Simulation summary

Hf₀.₅Zr₀.₅O₂ with the monoclinic P21/c structure, Mg acceptors on 3.12% of the cation sublattice, O-site vacancies (1.56%) providing charge compensation (epitaxially strained to the (111) plane of the polar phase at -1% biaxial strain, in its own lowest-energy orientation, single Zr₁₆Hf₁₅MgO₆₃ SQS) was studied in r²SCAN+rVV10 (remark: the monoclinic phase is strongly distorted), where its mean Born effective charge of Mg equals 2.27 e, its mean Born effective charge of Hf equals 5.19 e, its mean Born effective charge of Zr equals 5.27 e and its mean Born effective charge of O equals -2.61 e.
polar orthorhombic ZrO₂ (space group 29) with cation-site Mg at 6.25% and compensating O vacancies on 3.12% of the O sublattice ((001) film, 0% biaxial strain, one Zr₃₀Mg₂O₆₂ SQS) was studied in r²SCAN+rVV10 (remark: the polar phase is strongly distorted), where its mean Born effective charge of Mg equals 2.27 e, its mean Born effective charge of Zr equals 5.31 e and its mean Born effective charge of O equals -2.64 e.
Hf₀.₅Zr₀.₅O₂ with the monoclinic P21/c structure, Mg acceptors on 9.38% of the cation sublattice, O-site vacancies (4.69%) providing charge compensation (zero external stress, random alloy modelled by one Zr₁₅Hf₁₄Mg₃O₆₁ SQS) was studied in r²SCAN+rVV10, where its mean Born effective charge of Mg equals 2.24 e, its mean Born effective charge of Hf equals 5.04 e, its mean Born effective charge of Zr equals 5.15 e and its mean Born effective charge of O equals -2.53 e.
Within r²SCAN+rVV10, P42/nmc-phase HfO₂ whose cation sites are 3.12% Mg and whose O sites are 1.56% vacant, the vacancies compensating the dopant (zero external stress, random alloy modelled by one Hf₃₁MgO₆₃ SQS) (remark: the tetragonal cell is distorted, and is tetragonal only on average; the cell is held, and may deform if free) is found to have a mean Born effective charge of Mg of 2.28 e, a mean Born effective charge of Hf of 5.22 e and a mean Born effective charge of O of -2.61 e.
Within r²SCAN+rVV10, wurtzite Al₀.₇₅Sc₀.₂₅N with 4.17% Mg and 4.17% Hf on the cation sublattice (zero external stress, random alloy modelled by one Al₃₂Sc₁₂Hf₂Mg₂N₄₈ SQS) is found to have a mean Born effective charge of Mg (perpendicular to c) of 1.86 e, a mean Born effective charge of Mg (along c) of 1.93 e, a mean Born effective charge of N (perpendicular to c) of -2.72 e and a mean Born effective charge of N (along c) of -2.90 e.
P42/nmc-phase HfO₂ whose cation sites are 6.25% Mg and whose O sites are 3.12% vacant, the vacancies compensating the dopant (zero external stress, random alloy modelled by one Hf₃₀Mg₂O₆₂ SQS) was studied in r²SCAN+rVV10 (remark: the tetragonal cell is distorted, and is tetragonal only on average), where its mean Born effective charge of Mg equals 2.25 e, its mean Born effective charge of Hf equals 5.16 e and its mean Born effective charge of O equals -2.57 e.
Within r²SCAN+rVV10, HfO₂ with the monoclinic P21/c structure, Mg acceptors on 3.12% of the cation sublattice, O-site vacancies (1.56%) providing charge compensation (epitaxially strained to the (001) plane of the polar phase at 0% biaxial strain, in its own lowest-energy orientation, single Hf₃₁MgO₆₃ SQS) is found to have a mean Born effective charge of Mg of 2.27 e, a mean Born effective charge of Hf of 5.10 e and a mean Born effective charge of O of -2.55 e.
P42/nmc-phase ZrO₂ whose cation sites are 3.12% Mg and whose O sites are 1.56% vacant, the vacancies compensating the dopant (epitaxially strained to the (111) plane of the polar phase at 0% biaxial strain, in its own lowest-energy orientation, single Zr₃₁MgO₆₃ SQS) was studied in r²SCAN+rVV10, where its mean Born effective charge of Mg equals 2.31 e, its mean Born effective charge of Zr equals 5.41 e and its mean Born effective charge of O equals -2.70 e.
polar orthorhombic Hf₀.₅Zr₀.₅O₂ (space group 29) with cation-site Mg at 6.25% and compensating O vacancies on 3.12% of the O sublattice (zero external stress, random alloy modelled by one Hf₁₅Zr₁₅Mg₂O₆₂ SQS) was studied in r²SCAN+rVV10, where its mean Born effective charge of Mg equals 2.28 e, its mean Born effective charge of Hf equals 5.17 e, its mean Born effective charge of Zr equals 5.28 e and its mean Born effective charge of O equals -2.60 e.
Within r²SCAN+rVV10, ZrO₂:(Mg,W) in the polar Pca2₁ phase, on 3.12% and 3.12% of cation sites respectively (zero external stress, random alloy modelled by one Zr₃₀MgWO₆₄ SQS) is found to have a mean Born effective charge of Mg of 2.43 e, a mean Born effective charge of Zr of 5.38 e, a mean Born effective charge of W of 6.83 e and a mean Born effective charge of O of -2.66 e.
Within r²SCAN+rVV10, wurtzite Al₀.₇₅Sc₀.₂₅N with 4.17% Mg and 4.17% Zr on the cation sublattice (zero external stress, random alloy modelled by one Al₃₂Sc₁₂Zr₂Mg₂N₄₈ SQS) is found to have a mean Born effective charge of Mg (perpendicular to c) of 1.86 e, a mean Born effective charge of Mg (along c) of 1.93 e, a mean Born effective charge of N (perpendicular to c) of -2.74 e and a mean Born effective charge of N (along c) of -2.91 e.
P42/nmc-phase HfO₂ whose cation sites are 6.25% Mg and whose O sites are 3.12% vacant, the vacancies compensating the dopant (epitaxially strained to the (111) plane of the polar phase at +2% biaxial strain, in its own lowest-energy orientation, single Hf₃₀Mg₂O₆₂ SQS) was studied in r²SCAN+rVV10 (remark: the tetragonal cell is distorted, and is tetragonal only on average), where its mean Born effective charge of Mg equals 2.23 e, its mean Born effective charge of Hf equals 5.13 e and its mean Born effective charge of O equals -2.55 e.